Computed values

1. HfInNbZn [P4mm]: GGA-PBEsol Debye temperature from elastic constants 304.0 K
2. Au2InPd [P4/mmm]: GGA-PBEsol Debye temperature from elastic constants 188.1 K
3. KMg4P3 [R-3m]: GGA-PBEsol Debye temperature from elastic constants 431.8 K
4. AgNa2ORbS [Pmn21]: SevenNet-l3i5 (machine-learned potential) Debye temperature from elastic constants 209.9 K
5. Al2AuZr [P4/mmm]: HSE06 hybrid DFT Debye temperature from elastic constants 370.4 K
6. AgRh2Ti3 [P4/mmm]: GGA-PBEsol Debye temperature from elastic constants 311.6 K
7. MoSi2Ti3 [Cmmm]: GGA-PBEsol Debye temperature from elastic constants 489.5 K
8. ordered In0.5Al0.5BN2 [I-42m]: GGA-PBEsol Debye temperature from elastic constants 839.3 K
9. BaBi2Pd [Cmcm]: HSE06 hybrid DFT Debye temperature from elastic constants 153.9 K
10. ordered InP0.4As0.6 [Imm2]: GGA-PBEsol Debye temperature from elastic constants 257.2 K
11. V2W [P-3m1]: GGA-PBEsol Debye temperature from elastic constants 328.4 K
12. AsBa2O6Sb [Fm-3m]: MACE-MPA-0+D3(BJ) (machine-learned potential) Debye temperature from elastic constants 409.1 K
13. Ra3Se4Sr [Cmmm]: GGA-PBEsol Debye temperature from elastic constants 187.1 K
14. Cu3GeLa4 [Pmm2]: MACE-MPA-0 (machine-learned potential) Debye temperature from elastic constants 139.2 K
15. MoAuSe4 [P2/m]: SevenNet-0 (machine-learned potential) Debye temperature from elastic constants 164.3 K
16. BrClF8Li2 [P-4]: PET-MAD-S 1.6 (machine-learned potential) (remark: doubtful: it relaxed to a cell whose proportions differ from the given one's by over 8%) Debye temperature from elastic constants 247.5 K
17. CdPb3S3Se [R3m]: GGA-PBEsol Debye temperature from elastic constants 208.5 K
18. Mg2PdPt [P4/mmm]: GGA-PBEsol Debye temperature from elastic constants 317.8 K
19. NbO7Sc2V [Cm]: PET-OMat-S (machine-learned potential) Debye temperature from elastic constants 461.0 K
20. Cs2SrSn2Se2S2 [C2/m]: PET-MAD-S 1.6 (machine-learned potential) Debye temperature from elastic constants 159.8 K
21. AgSe2Y [C2/m]: MACE-MPA-0 (machine-learned potential) Debye temperature from elastic constants 192.4 K
22. ClIK [Cm]: HISS Debye temperature from elastic constants 96.28 K
23. GeTi3 [Cmcm]: GGA-PBEsol Debye temperature from elastic constants 434.2 K
24. GeInSb2 [R-3m]: GGA-PBEsol Debye temperature from elastic constants 202.7 K
25. ordered YAl0.5In0.5O3 [P21/c]: GGA-PBEsol Debye temperature from elastic constants 545.6 K
26. CSiTi2 [P4/mmm]: DFT-LDA Debye temperature from elastic constants 645.0 K
27. Mg2Zn3O5 [Imm2]: HSE06 hybrid DFT Debye temperature from elastic constants 475.0 K
28. AlGa3N3P [R3m]: GGA-PBEsol Debye temperature from elastic constants 574.1 K
29. Sr3As2 [P-3m1]: vdW-DF3-opt2 Debye temperature from elastic constants 207.3 K
30. ordered InP0.4As0.4Sb0.2 [Imm2]: PET-OMAD-S (machine-learned potential) Debye temperature from elastic constants 233.7 K
31. BaMgSe3Zn [Cmcm]: PET-OMat-S (machine-learned potential) Debye temperature from elastic constants 205.0 K
32. ordered Mg0.5Cd0.25Zn0.25S [P3m1]: GGA-PBEsol Debye temperature from elastic constants 288.9 K